Computed values

## Ni_1 on Ag(100)
r²SCAN+rVV10 results
distance to the nearest Ag atom (at the easiest hop's saddle): 2.47 Å
height above the clean surface's outermost atom (at the easiest hop's saddle): 1.89 Å
Bader charge (at the easiest hop's saddle): 0.10 e
magnitude of its Hirshfeld spin moment (at the easiest hop's saddle): 1.17 μB